DFT results

Calculations on monoclinic FrAu$_2$CuSe$_2$ in C2/m (ε_[010] = -2%, uniaxial) with DFT-r2SCAN yield a longest Fr–X distance (X = first-shell neighbor) of 4.570 Å.